Computed values

Q: What does HISS give for interstitial H near the interface of amorphous Al2O3 on β-Ga2O3(-201) (5.3 Å into the amorphous Al2O3 from interface 1, bonded to 1 O at charge +1, bonded to 2 Al at charge -1) (remark: one site in one model; the same calculation in HSE06 missed its lab check)?
A: The transition level above valence band of β-Ga2O3 (+1/-1) is 5.22 eV.